First-principles data

At the r2SCAN meta-GGA level, SrCaAuAg [Amm2] shows a mass per unit volume of 6.366 g/cm^3, an avg. NN distance rNN of 3.045 Å, a cell length a of 4.672 Å, a lattice constant b of 4.231 Å, a lattice constant c of 11.42 Å and an average Ag-site bond length (2 nearest neighbors) of 2.877 Å.

According to HSE06 hybrid DFT, hexagonal CsCdSb [P6_3/mmc, No. 194] has an atomic volume of 41.2 A^3/atom.